Calculated properties

[GGA-PBE] ordered Ge₀.₂₅Si₀.₇₅C (space group P3m1): volume per atom = 11 Å^3/atom